First-principles data

DFT (r2SCAN) run on Sr2Ag2In (C2/c), (010) surface, 12.2 Å film finished: avg. NN distance rNN = 3.002 Å, slab thickness d between the centres of the outermost atoms = 11.01 Å, separation of the closest pair of atoms = 2.764 Å
DFT (r2SCAN) run on Mo₂Si₃C₅ (010) surface (No. 44), film 15.3 angstroms in thickness finished: avg. NN distance rNN = 1.888 Å, slab thickness d between the centres of the outermost atoms = 14.21 Å, separation of the closest pair of atoms = 1.797 Å